Calculations on Sr2CrZrO6 (I4/m) with r2SCAN+U yield an electron mass (in the ab plane) of 0.51 m_e.
With r2SCAN+rVV10, we obtain for AgTeO4 (P2/m) a field gradient Vzz (Ag) of -9.45 ×10²¹ V/m², a field gradient's asymmetry (Ag) of 0.37, a field gradient Vzz (Te) of -14.2 ×10²¹ V/m² and a field gradient's asymmetry (Te) of 0.92.
Calculations on CrInCl4 (C2/c) with r2SCAN+U+rVV10 yield a mean electron mass of 2.40 m_e.
Calculations on Nb2CuLaO7Cl (Pbam) with r2SCAN+U yield an electrons per atom (filled shells, La 5d) of 1.1, a band centre from the valence band top (filled shells, La 5d) of -2.95 eV, an electrons per atom (filled shells, La 4f) of 0.2, a band centre from the valence band top (filled shells, La 4f) of -1.90 eV, an electrons per atom (filled shells, Cu 3d) of 9.2 and a band centre from the valence band top (filled shells, Cu 3d) of -3.44 eV.
Calculations on PuZn2HgO6 (P1) with r2SCAN yield a sizes of spin moments (with spin-orbit coupling, Pu) of 1.68 μB and a net spin moment (with spin-orbit coupling) of 1.88 μB per formula unit.
Calculations on the 121Sb Mössbauer spectrum of Ag2SbTe (Amm2) with r2SCAN yield an isomer shift against InSb (Sb) of -3.12 mm/s, a quadrupole coupling (Sb) of -3.60 mm/s, a field gradient Vzz (Sb) of 8.20 ×10²¹ V/m² and a field gradient's asymmetry (Sb) of 0.49.
Calculations on Co2Mg2Y7 (Imm2) with r2SCAN yield a nearest neighbours (Y–Co) of 2.70 Å and a nearest neighbours (Y–Mg) of 3.23 Å.
With r2SCAN, we obtain for ScTi2Zn9 (R-3m) a mean Bader basin volume (Sc) of 12.6 Å³, a mean Bader basin volume (Ti) of 12.9 Å³ and a mean Bader basin volume (Zn) of 15.9 Å³.
Calculations on ScCsBr4 (C2/c) with r2SCAN+rVV10 yield an electron mass (at 7° from c) of 4.0 m_e, an electron mass (at 7° from the normal to the bc plane) of 13 m_e and an electron mass (along b) of 26 m_e.
Calculations on RuTiSi (Pnma) with r2SCAN yield a reflectance (450 nm) of 54 %, a reflectance (550 nm) of 54 %, a reflectance (633 nm) of 54 % and a reflectance (650 nm) of 54 %.
With r2SCAN, we obtain for IrCoMn6 (Cmmm) an elastic constant (C44) of 72.0 GPa, an elastic constant (C55) of 131 GPa and an elastic constant (C66) of 131 GPa.
Calculations on ZrBi2CaO6 (R3) with r2SCAN yield a shear modulus of 21.3 GPa, a Young's modulus of 57.9 GPa, a Poisson ratio of 0.36, a density of 7.09 g/cm³, a hydrostatic bulk modulus of 63.1 GPa and a universal anisotropy index of 6.0.
With r2SCAN, we obtain for Sn8Co7 (P2/m) a bulk modulus of 114 GPa.
With r2SCAN, we obtain for HoPdIn (P-62m) a reflectance (450 nm) of 50 %, a reflectance (550 nm) of 47 %, a reflectance (633 nm) of 49 % and a reflectance (650 nm) of 51 %.
Calculations on Ag2K3Br7 (I4/mmm) with r2SCAN+rVV10 yield an electrons per atom (filled shells, K 3p) of 6.0, a band centre from the Fermi level (filled shells, K 3p) of -12.91 eV, an electrons per atom (filled shells, Ag 4d) of 9.6, a band centre from the Fermi level (filled shells, Ag 4d) of -3.86 eV, an electrons per atom (filled shells, Br 4p) of 5.6 and a band centre from the Fermi level (filled shells, Br 4p) of -2.02 eV.
With r2SCAN, we obtain for La3NiRh2InSn2 (Amm2) a unscreened plasma energy of free electrons of 2.87 eV, a least unscreened plasma energy over polarisations of 2.40 eV, a lowest plasmon of 13.01 eV, a sunlight absorbed by an opaque piece of 46 %, a daylight through a 10 nm film of 23 % and a width of hyperbolic range of 0.00 eV.
Calculations on AlAg2Sc (Fm-3m) with r2SCAN yield an interband ε2 (3 eV) of 13 and an interband ε2 (5 eV) of 8.1.
Calculations on Sr2Mn3H2P4O16 (P21/c) with r2SCAN+U yield a nearest neighbours (H–O) of 1.03 Å, a nearest neighbours (P–O) of 1.52 Å, a nearest neighbours (Mn–O) of 2.12 Å and a nearest neighbours (Sr–O) of 2.55 Å.
Calculations on Ir5MoSc2B2 (P4/mbm) with r2SCAN yield a states at the Fermi level of 0.45 per eV per atom.
With r2SCAN, we obtain for InPtTm (P-62m) a resistivity times mean free path along worst axis of 23.5 ×10⁻¹⁶ Ω m².
With r2SCAN, we obtain for Ca8P5Se (I-4) an elastic constant (C16) of -1.1 GPa.
With r2SCAN+rVV10, we obtain for Y2N (P-3m1) a states at the Fermi level of 0.42 per eV per atom.
With r2SCAN, we obtain for Al3AgLa (I-4m2) a states at the Fermi level of 0.28 per eV per atom.
Calculations on Sr2MgN2 (Ibam) with r2SCAN + spin-orbit coupling yield a valence spin splitting of 0.00 meV, a valence spin splitting coefficient α of 0.00 eV Å, a conduction spin splitting of 0.00 meV and a conduction spin splitting coefficient α of 0.00 eV Å.